When La3MgN (space group P4/mmm) is calculated with r²SCAN, the near-Fermi-level density of states (DOS, window half-width ≈ 0.2 eV) is 0.893 states/eV per atom, the ħω_p (directional average) is 3.940 eV, the unscreened plasma energy in the basal plane is 4.064 eV, the c-axis Drude plasma frequency is 3.679 eV, the direction-averaged resistivity scaling figure of merit (ρ_0λ) is 14.17 10⁻¹⁶ Ω m² and the in-plane ρλ product is 12.67 10⁻¹⁶ Ω m².
When Pt2Ge (space group I4/mmm) is calculated with PET-MAD-S 1.6 (machine-learned potential), the E_f is -0.45 eV per atom.
When unstrained CdS (sphalerite, F-43m) is measured, the band gap is 2.42 eV (298 K). When cubic cadmium sulfide (space group F-43m) (+1.5% shear strain between [110] and [001]) is calculated with r2SCAN0, the calculated minimum direct band gap is 3.003 eV.
We ran r²SCAN on tetragonal BeNa2S4Sn (space group I-4) and found that its cell volume per atom is 22.5 Å3/atom.
We ran vdW-DF-C09 on Ca4Zn3CdSi4 (space group Imm2) (remark: doubtful: it includes the strain energy of another functional's geometry) and found that its E_f is -0.49 eV per atom.
We ran GGA-PBEsol on hexagonal Co2Ni3Ti3 (space group P-62m) and found that its near-Fermi-level density of states (DOS, window half-width ≈ 0.2 eV) is 0.867 states/eV per atom, its G_Hill is 65.69 GPa, its E_VRH is 176.6 GPa, its c11 is 285.0 GPa, its c12 is 160.5 GPa and its c13 is 142.3 GPa.
When chalcopyrite beryllium silicon nitride is calculated with SOGGA, the lowest zone-centre optic mode frequency (negative when imaginary) is 428.2 1/cm.
When tetragonal OSe3Sr4 (space group P4/mmm) is calculated with GGA-PBEsol, the E_f is -2.09 eV per atom.
We ran mBEEF on tetragonal La2PtSe (space group P4/mmm) and found that its E_f is -1.62 eV per atom.
When cubic Al2HfRu (space group F-43m) (on the lattice of TiRuAl2) is calculated with HSE, the calculated energy band gap is 0.75 eV.
We ran HSE on HfSc3Ir2 (space group Fmm2) (on the lattice of HfSc3Co2) and found that its near-Fermi-level density of states (DOS, window half-width ≈ 0.2 eV) is 0.626 states/eV per atom.
We ran HISS on orthorhombic Au8NbTa (space group Cmmm) and found that its near-Fermi-level density of states (DOS, window half-width ≈ 0.4 eV) is 0.346 states/eV per atom.